First-principles data

At the r²SCAN+rVV10 level, a shorted capacitor of tetragonal (P4mm) BaTiO3 (001) on SrO-ended SrRuO3(001) and under SrO-ended SrMoO3(001) (17 cation planes thick, ending in TiO2, cubic perovskite SrRuO3 and cubic perovskite SrMoO3 strained to fit the film, abrupt single-domain model, polarized away from the top interface, planes counted from the interface that the polarization points away from) (remark: not checked against measurements) shows a PDOS of cation plane 13 at the Fermi level of 0.00033 per eV per cation, a PDOS of cation plane 14 at the Fermi level of 3.1e-05 per eV per cation, a PDOS of cation plane 15 at the Fermi level of 0.0044 per eV per cation, a PDOS of cation plane 16 at the Fermi level of 0.0014 per eV per cation and a PDOS of cation plane 17 at the Fermi level of 0.076 per eV per cation.